DFT results

the Sc₅Pb₃/ZnO(0001̄) interface was studied in r²SCAN, where its interface energy equals -4.27 J/m².